Computed values

Compound; System; Functional; Remark; Result
Si-I; boron on a lattice site complexed with a nickel interstitial, charge -1, atom: Ni with 1 B at 2.02 Å and 6 Si at 2.37 to 2.48 Å, part of the defect; r2SCAN ΔSCF; "such values missed their lab check, which had only other elements; one k-point can split like atoms by about 0.3 eV"; "Ni 2p core-level shift with respect to the nickel interstitial in the 0 charge state -0.53 eV; initial-state Ni 2p binding-energy shift with respect to the Ni interstitial with charge 0 -0.33 eV; final-state contribution to the Ni 2p core-level shift relative to interstitial Ni in charge state 0 -0.20 eV"
corundum (Al2O3); nickel replacing aluminum, charge +1, atom: Ni with 6 O at 1.88 to 1.90 Å, part of the defect; PBEsol ΔSCF on r2SCAN geometries; "such values missed their lab check, which had only other elements; less sure, as charge may have moved towards the hole"; Ni 2p core-level shift with respect to the nickel interstitial in the 0 charge state 6.73 eV